Computed values

Ga3N2As (R3), at 4.5 GPa
functional: r2SCAN
remark: doubtful: the gap is so narrow that the bands may be crossed or inverted
computed smallest direct gap: 0.099 eV

BaGaBO4 (Pnma)
functional: r2SCAN
energy of formation: -2.67 eV/atom

TaV2Ni6Mg3 (Cmmm)
functional: AM05
remark: doubtful: it includes the strain energy of another functional's geometry
energy of formation: -0.13 eV/atom

ordered Mg0.25Zn0.75Pt (I4/mmm)
functional: MACE-MPA-0 (machine-learned potential)
volume: 14.8 Å³/atom

Tl3SbF6 (R3)
functional: SevenNet-l3i5 (machine-learned potential)
remark: without LO-TO splitting
top optical phonon: 471 cm-1

ordered ZrRu2Sn0.25Ge0.75 (Pm-3m), on the lattice of Ti4Ru8SnGe3
functional: HSE06
computed smallest direct gap: 0.692 eV

Y4AsN2Se (P2/m)
functional: LDA
volume: 17.9 Å³/atom

VCuSn2 (P4/mmm)
functional: N12
remark: not the ground state; doubtful
volume: 17.4 Å³/atom

Sc2InSe (P63/mmc)
functional: r2SCAN
volume: 22.6 Å³/atom

FeNi2Au (R-3m)
functional: LDA
net moment: 1.01 μB/atom

Al7NP6 (I-4m2)
functional: r2SCAN
remark: doubtful
mean electron mass: 0.43 m_e

Na3AuS2 (R32)
functional: r2SCAN
mean electron mass: 0.53 m_e